Computed values

| Crystal | Symmetry | Functional | Result |
|---|---|---|---|
| YPbO2Cl | I4mm | PBEsol | lowest optical phonon at the zone centre (negative if imaginary) 63.93 cm⁻¹; mean electronic relative permittivity 4.917; long-wavelength refractive index (mean over directions) 2.217; birefringence (extraordinary less ordinary index) -0.075 |
| Ta8Al2SiGe | P422 | PBEsol | formation energy -0.33 eV/atom |
| Hf2TiS6 | C2/m | HSE06 | calculated band gap 1.33 eV |
| AuRhO2 | P63/mmc | HSE12s | elastic Debye temperature 350.7 K |